Computed values

crystal; case; functional; remark; result
(2×1) Ge(100) with one hydrogen atom chemisorbed on each atom of the surface dimers; etch step (*Ge)2(*GeH)GeH + HF(g) + HF(g) → (*Ge)2(*GeH)GeF + HF(g) + H2(g) (HF replacing H, with a second HF as the proton's relay), 1.28 nm² cell; HSE06-D3(BJ)//r2SCAN+rVV10 with a CCSD(T) cluster correction; not checked against measurements; "ΔE_ads of the co-adsorbed reactant pair (negative if favorable) -0.40 eV; ΣE(isolated products) − ΣE(isolated reactants) -0.22 eV; reaction energy from separated reactants to adsorbed products -0.74 eV; energy to remove the two co-adsorbed product molecules to the gas phase 0.53 eV"
hydroxylated (-111) surface of monoclinic HfO2 with 2.3 terminal and 2.3 bridging OH groups per nm²; "C atom (bonded to 3 H and C; one of 2 alike) of intact adsorbed Hf(MeCp)2Me(OMe), coverage 0.76 per nm²"; HSE06 ΔSCF on r2SCAN+rVV10 geometries; not checked against measurements; core-level C 1s binding-energy shift (relative to C bonded to 3 H and C in gaseous Hf(MeCp)2Me(OMe)) -0.63 eV
CH3CCH2* + O* → CH3CCH* + OH* step on the (110) surface of W; -; harmonic transition-state theory on rev-vdW-DF2; "this method missed its lab check on barriers; a lower path, on which other bonds change too, may exist"; "log10 k_fwd (s⁻¹ per site, unit coverages) at 200 °C 0.2; log10 k_fwd (s⁻¹ per site, unit coverages) at 300 °C 2.5; log10 k_fwd (s⁻¹ per site, unit coverages) at 400 °C 4.1; log10 of the backward rate constant in site⁻¹ s⁻¹ at 300 °C and unit coverages 1.8"
amorphous SiO2 with a methylated surface, used as a model of SiOCH, having 2.8 Si-CH3 and 1.4 OH per square nanometer; "reaction C3H9Si* + H2 → C3H10Si + H* at a full inhibitor layer of (dimethylamino)trimethylsilane (bound by SiMe3(NMe2) + H* → SiC3H9* + C2H7N; 0.7 per nm²), 1.45 nm² cell"; rev-vdW-DF2//r2SCAN+rVV10; "r2SCAN+rVV10 missed its lab check on layers' densities and losses; one patch of a glass that a learned potential made; the slab may have a lower form"; "activation energy E_a referenced to the adsorbed state 2.52 eV; transition-state energy relative to the separated reactants 2.48 eV; reaction energy from the separated reactants to the adsorbed products 0.87 eV; ΔE_r for non-interacting reactants going to non-interacting products 1.31 eV; by-product desorption energy 0.44 eV"
amorphous In-Zn-O with In:Zn = 5:1; "O atom (bonded to 4 In; 3.57 Å from the defect) at interstitial H (charge -1; as H on metal; nearest metals In at 1.9 Å, In at 2.0 Å, In at 2.2 Å, In at 3.2 Å and Zn at 3.3 Å)"; r2SCAN; "such values missed their lab check; a learned potential made the glass; usually not the lowest form at this charge"; "NQCC C_Q for ¹⁷O 2.65 MHz; EFG asymmetry parameter η 0.59"
reaction MoHCp2* → MoCp2* + H* on Mo(321); -; harmonic transition-state theory on r2SCAN+rVV10//rev-vdW-DF2; the same calculation in rev-vdW-DF2 missed its lab check on barriers; "log10(k_1/s⁻¹), forward step, T = 200 °C 12.5; log10(k_1/s⁻¹), forward step, T = 300 °C 12.5; log10(k_1/s⁻¹), forward step, T = 400 °C 12.6; log10 of the backward rate constant in site⁻¹ s⁻¹ at 300 °C and unit coverages 9.4"
Si on Ga's site in free-standing monolayer GaS; -; HSE06; such sites, shapes and spins missed their lab check; "net magnetic moment from spin at q = -1 0.0 μB; shortest Si–S interatomic distance at charge -1 2.22 Å; net Bader charge of Si in the -1 charge state 0.83 e"
pristine TiN(100); "reaction [C5H7O2]* + Zr(NMe2)4 → NMe2* + [C5H7O2]Zr(NMe2)3* (Zr(NMe2)4 = tetrakis(dimethylamido)zirconium) at a full inhibitor layer of acetylacetone (enol) (bound by Hacac → C5H7O2* + ½ H2; 3.4 per nm²), less one molecule per cell,, 1.78 nm² cell, gas at 10 Pa"; transition-state theory on optB88-vdW//r2SCAN+rVV10; "not checked against measurements; other bonds change too; with estimated vibrations"; log10 of the backward rate constant (s⁻¹) at 250 °C 2.4